Crystal; Space group; System; Method; Surface formation energy [J/m^2]
hexagonal Zr5GaSn3(10-10) surface; P6_3/mcm; -; r²SCAN; 1.45
Fe3Ni12Zn; P4/mmm; (113) surface; r²SCAN; 2.33